Q: What does r2SCAN give for Mo2Fe3Si (P6_3/mmc, no. 194)?
A: The elastic shear modulus is 124 GPa and the elastic modulus is 312 GPa.

Q: What does LDA give for the (10-11) surface of ZrTi2 (P6/mmm)?
A: The work function is 4.2 eV.